{"formula": "beta-cristobalite SiO2", "sg": "I-42d", "case": "-4.5% biaxial strain in the (110) plane", "xc": "BKS (force field)", "E_strain [meV per atom]": 13.40, "average in-plane stress (tensile positive) [GPa]": -2.845}
{"formula": "berndtite (SnS2)", "sg": "P-3m1, No. 164", "case": "-2% biaxial strain in the (0001) plane", "xc": "PBE+D3(BJ)", "strain component in the direction normal to (0001) [%]": 1.639}
{"formula": "ZnO", "sg": "F-43m", "case": "+1.2% uniaxial strain along [110]", "experimental value": "unstrained ZnO (zincite, P63mc): density = 5.6 g/cm³ (synthetic)", "xc": "DFT-PBEsol", "volumetric mass density [g/cm3]": 5.720, "average nearest-neighbor distance [Å]": 1.972, "shortest Zn–neighbor distance in the first coordination shell [Å]": 1.972, "maximum first-shell Zn–neighbour separation r_max [Å]": 1.973, "average Poisson strain [%]": -0.460}
{"formula": "2H-SiC", "sg": "P63mc", "case": "+4.5% biaxial strain in the (10-10) plane", "experimental value": "unstrained SiC (3C, F-43m): Debye temperature = 1200 K (quoted as acoustic-phonon Debye temperature, approximate); unstrained SiC (phase not stated): longitudinal speed of sound = 12 km/s (ceramic, 298 K, hot-pressed), transverse speed of sound = 7700 m/s (ceramic, hot-pressed)", "xc": "DFT-PBEsol", "longitudinal wave velocity of the polycrystalline aggregate [km s⁻¹]": 11.38, "shear sound speed (polycrystalline) [km s⁻¹]": 7.525, "elastic Debye temperature θ_D [K]": 1098}